DFT-PBE run on ZrSn2S3Se3, sheet, on the lattice of TiSn2S3Se3 finished: conduction-band effective mass = 0.38 m₀
DFT-PBE run on Cu2InGaO4 (No. 51), +3% uniaxial strain along [001] (remark: doubtful: the gap is so narrow that the bands may be inverted) finished: conduction-band effective mass = 0.45 m₀
DFT (LDA) run on Ca2H3PO6 (No. 189), +3.6% uniaxial strain along [0001] finished: conduction-band effective mass = 0.48 m₀
DFT-r2SCAN run on Zr3SiO8 (P-43m), +3.6% uniaxial strain along [110], other dimensions held finished: conduction-band effective mass = 2.82 m₀
DFT-PBEsol run on Cd5Se2Te3 (I-4m2), at 3 GPa finished: conduction-band effective mass = 0.07 m₀
optB88-vdW run on Pb5SSe2Te2 (No. 160), +2.4% biaxial strain in the (0001) plane finished: conduction-band effective mass = 0.14 m₀
DFT-PBEsol run on Pb2TiSnO6 (No. 25), -1% biaxial strain in the (100) plane finished: conduction-band effective mass = 0.60 m₀
DFT (LDA) run on ZrTi2GeO8 (No. 8), +4.5% shear strain between [100] and [010] (remark: doubtful) finished: conduction-band effective mass = 1.00 m₀
DFT-r2SCAN run on Zn2SnO4 (No. 55), +0.5% biaxial strain in the (001) plane finished: conduction-band effective mass = 0.21 m₀ [expt.: unstrained Zn2SnO4 (Fd-3m): electron mass = 0.23 m_e]
PBEsol+U run on CdZn5S6 (No. 156), at 1 GPa finished: conduction-band effective mass = 0.18 m₀
DFT-PBEsol run on alpha-quartz GeO2, +2% biaxial strain in the (0001) plane finished: conduction-band effective mass = 0.41 m₀
DFT (LDA) run on GaVC2 (No. 156) finished: conduction-band effective mass = 8.07 m₀
DFT-PBE run on ZnCd3Te4 (No. 215) finished: conduction-band effective mass = 0.06 m₀
LDA (VWN) run on GaSe (No. 12) finished: conduction-band effective mass = 0.27 m₀ [expt.: GaSe (phase not stated): electron mass = 1.6 m_e (along c)]
DFT (LDA) run on GeSn5N8 (No. 216), +3% uniaxial strain along [001] finished: conduction-band effective mass = 0.09 m₀
DFT (LDA) run on Ge2Y2Te5 (No. 164), -1.5% uniaxial strain along [1-100], other dimensions held finished: conduction-band effective mass = 0.61 m₀
WC run on GaAlInP3 (P3m1) finished: conduction-band effective mass = 0.12 m₀
MS2 run on K4CdP2 (R-3m) finished: conduction-band effective mass = 0.29 m₀
PBE+D3 run on PbSiP2 (P3m1) (remark: doubtful: the gap is so narrow that the bands may be inverted) finished: conduction-band effective mass = 0.33 m₀
DFT-PBE run on Ba2ZnS3 (No. 62), -1.5% biaxial strain in the (001) plane, other dimensions held finished: conduction-band effective mass = 0.55 m₀
r2SCAN+D4 run on wurtzite AlN (P63mc), at 9 GPa finished: conduction-band effective mass = 0.33 m₀
PBE+D3 run on GaInAl2N4 (No. 123), at 8 GPa finished: conduction-band effective mass = 0.27 m₀
DFT-PBE run on SnCdSe2, free-standing 2D crystal finished: conduction-band effective mass = 0.34 m₀
DFT-PBEsol run on MgTiN2 (No. 156), at 12 GPa (remark: doubtful) finished: conduction-band effective mass = 0.75 m₀